Ir1 Sb1 Sc1 [#216] by r²SCAN -> shear elastic modulus 56 GPa, Young's modulus (Y) 148 GPa
Mg3TeSe2 [Cc] by r²SCAN -> largest eigenvalue of κ_lat (r2SCAN, phonon BTE, T = 300 K) 11.27 W/m-K
Hg1 Re1 Ti2 [#123] by r2SCAN+rVV10 -> mean atomic volume 16.5 Å^3/atom
Na6 O24 Sc1 Si6 Ta3 [#1] by r²SCAN -> ΔHf -2.92 eV per atom